Computed values

We ran HSE06 hybrid DFT on substitutional defect H_Se in an unsupported 1T-ZrSe2 sheet one monolayer thick and found that its stable defect charge q (E_F = midgap) is 1 e, its upper end of the range of stable charges is 1 e and its most negative thermodynamically stable charge is 0.00 e.